| Compound | Case | Theory | Remark | Result |
|---|---|---|---|---|
| Ta-N bond-breaking reaction in wet etching of an oxidized tantalum nitride surface (modeled as the cluster TaO(OH)₂-NHTaO(OH)₂) by aqueous OH⁻ | 3 more waters included explicitly, 1 mol dm⁻³ etchant, proceeds by hydrolysis | LC-ωPBE-D3(BJ)/SMD//B3LYP-D4 | this method missed its lab check; the metal has fewer neighbors than in many solids, so may react far more easily than its film; the metal may hold too few waters; ωB97M-V's barriers on metals are below measured ones; forms with a further bridge, which can be much lower, were left out | Gibbs energy barrier at 25 °C (largest rise from the reactants or any minimum reached first) 35.6 kJ/mol; log10 of the Eyring rate per bond in s⁻¹ (25 °C, 1 mol/L of etchant) 6.5 |
| gas-phase dissociation i-C3F7I⁻ → i-C3F7⁻ + I | parent molecule: heptafluoro-2-iodopropane | ωB97M-V//ωB97X-D3(BJ) | not checked against measurements | dissociation energy at 0 K 1.29 eV |